compound & space group & system & method & remark & surface energy [J/m^2] & experimental value \\
\hline
TiVSi$_4$(010) slab & No. 11 & 5.3 Å thin film & GGA-PBE & - & 1.53 & - \\
CrB-type HfNi(001) slab & - & 6.0 Å thin film & SevenNet-l3i5 (machine-learned potential) & - & 1.49 & - \\
γ-TaNO(100) slab & - & 12.4 Å thin film & GGA-PBE & doubtful: it includes the strain energy of another functional's geometry & 0.95 & - \\
ω-Ti(0001) slab & - & 13.2 Å thin film & GGA-PBEsol & doubtful: it includes the strain energy of another functional's geometry & 2.66 & Ti (phase not stated): mean surface energy 1.7 J/m² (high temperature, printed temperature unit doubtful) \\
thortveitite-type In$_2$Ge$_2$O$_7$(110) slab & No. 12 & 5.3 Å thin film & PET-OMat-S+D3(BJ) (machine-learned potential) & - & 1.05 & - \\
Ca$_2$Zn$_2$S$_3$Se(11$\bar{2}$0) slab & No. 156 & 6.3 Å thin film & GGA-PBE & - & 0.34 & - \\
WGeSi & Ibam & (100) surface, 4.0 Å film & MACE-MPA-0 (machine-learned potential) & - & 1.60 & - \\
ordered Cd$_{0.2}$Zn$_{0.8}$Se(100) slab & No. 119 & 4.0 Å thin film & PET-OMat-S+D3(BJ) (machine-learned potential) & - & 0.44 & - \\
α-NaFeO$_2$(11$\bar{2}$0) slab & No. 166 & 4.6 Å thin film & PET-OMat-S (machine-learned potential) & not the ground state & 1.23 & - \\
MnP-type NiGe(001) slab & - & 5.7 Å thin film & GGA-PBE & doubtful: it includes the strain energy of another functional's geometry & 1.35 & - \\
WGe$_2$(001) slab & No. 139 & 12.4 Å thin film & GGA-PBEsol & doubtful: it includes the strain energy of another functional's geometry & 1.82 & - \\
NbAs(110) slab & No. 109 & 3.6 Å thin film & MACE-MPA-0 (machine-learned potential) & - & 1.48 & - \\
PtNiSi$_2$(010) slab & No. 26 & 17.6 Å thin film & PET-MAD-S 1.6 (machine-learned potential) & - & 2.37 & - \\
Cs$_2$Se$_3$(100) slab & No. 36 & 16.2 Å thin film & GGA-PBE & - & 0.15 & - \\
NiCu(110) slab & No. 12 & 7.2 Å thin film & PET-OMat-S (machine-learned potential) & - & 2.22 & - \\
ordered Ga$_{0.25}$Al$_{0.75}$(100) slab & No. 11 & 6.6 Å thin film & GGA-PBEsol & doubtful: it includes the strain energy of another functional's geometry & 0.85 & - \\
AlAs(110) slab & - & 8.1 Å thin film & GGA-PBE & - & 0.70 & - \\
PtPdGe$_2$(010) slab & No. 31 & 17.2 Å thin film & PET-MAD-S 1.6 (machine-learned potential) & - & 1.37 & - \\
SiO$_2$(110) slab & No. 20 & 4.4 Å thin film & PET-MAD-S 1.6 (machine-learned potential) & - & 0.65 & SiO2 (phase not stated): mean surface energy 0.2577 J/m² (powder, filler surface in air, sum of dispersion and polar components, gravimetric wetting measurement) \\
hexagonal PdTe(11$\bar{2}$0) slab & - & 8.4 Å thin film & LDA & doubtful: it includes the strain energy of another functional's geometry & 0.78 & - \\
LaY & R3m & (11-20) surface, 3.7 Å film & GGA-PBE & - & 0.99 & - \\
AlB2-type CaGa$_2$(11$\bar{2}$0) slab & - & 4.3 Å thin film & GGA-PBEsol & doubtful: it includes the strain energy of another functional's geometry & 1.01 & - \\
RuNiSi$_2$(001) slab & No. 4 & 9.1 Å thin film & PET-OMat-S (machine-learned potential) & - & 1.81 & - \\
Zr$_3$Ga$_2$(100) slab & No. 127 & 3.6 Å thin film & GGA-PBEsol & - & 2.21 & - \\